Calculated properties

## B1 OZn, (110) surface, 6.0 Å slab
HSE03 results
calculated lowest direct band-gap energy E_dir: 1.302 eV
experimental value: bulk OZn (wurtzite, P63mc): band gap 3.37 eV (bulk)